First-principles data

Compound, Space group, Case, Functional, Remark, Result
ordered Sc0.125Ga0.125Al0.75N, Pm, "neutral missing Al atom (v(Al)) (site 5 of 6), 32-atom cell", DFT (r2SCAN), -, net μ_spin per cell 3 μB; largest single-site spin moment (m_max) 0.623 μB
tI32-BaGe3, -, -, WC, doubtful: it includes the strain energy of another functional's geometry, formation energy -0.43 eV per atom
Au5In8Sb2, Cm, "neutral missing In atom (v(In)) (site 4 of 8), 45-atom cell, from the pure elements", r2SCAN+SOC, doubtful: it includes the strain energy of another functional's geometry, formation energy E_f 0.14 eV
HfS2Se4Sn2, C2/m, "free-standing 2D crystal, 2 layers", DFT (r2SCAN), -, computed E_g^dir 1.177 eV
BaGaZn3, I4mm, "neutral Zn self-interstitial (Zn(i)), 25-atom cell, from the pure elements", SOGGA, doubtful: it includes the strain energy of another functional's geometry, formation energy E_f 0.65 eV
Ti2AlN, P63/mmc, "Pt substituting for Al, 25% Pt", PBEsol+DMFT, -, maximum long-time d-shell magnetic moment in the paramagnetic phase 0.096 μB; maximum short-time (τ = 0) d-shell moment 1.556 μB
C3TaVW, P3m1, "(11-20) surface, 7.6 Å film", DFT (r2SCAN), -, E_surf 2.95 J m⁻²
TiCl2 (titanium dichloride), R3m, "free-standing 2D crystal, 4 layers", TASK, -, ionisation energy 4.20 eV
PtSi2Zr, Cmcm, "(001) surface, 7.8 Å film", DFT (PBEsol), -, computed energy band gap 0.00 eV
AlRh3, P4/mbm, "Pb-on-Al substitution (Pb(Al)), 1 in 8", DFT (PBEsol), -, ΔE_sub 2.63 eV
Hf3Ge, P1, "neutral Hf vacancy (next to 4 Ge), 32-atom cell, Hf-rich", DFT (LDA), doubtful: it includes the strain energy of another functional's geometry, formation energy E_f 3.37 eV
Se6TlU2, Immm, "(100) surface, 3.9 Å film", PBEsol+SOC, -, E_surf 0.60 J m⁻²
MoPd3, R-3m, "(11-20) surface, 8.2 Å film", DFT (PBEsol), -, density of states within about 0.2 eV of the Fermi energy 1.019 states/eV per atom
B7N4P3, Imm2, "Si substituting for B (site 5 of 7), 14.3% Si", DFT (r2SCAN), -, mean dopant–neighbour distance over the 4 closest atoms 2.584 angstrom; per-atom volume change ΔV/V_0 12.40 %
Cr2TaNbC4, R-3m, "(11-20) surface, 7.7 Å film", r2SCAN+rVV10, -, density of states within about 0.2 eV of the Fermi energy 0.406 states/eV per atom; spin polarization near the Fermi level 43.86 %; largest single-site spin moment (m_max) 2.384 μB
Ag14PdPt, Amm2, "neutral Pt-on-Ag antisite (Pt(Ag)) (site 5 of 7), 32-atom cell", rMS-RPBEl, -, density of states within about 0.4 eV of the Fermi energy 0.353 states/eV per atom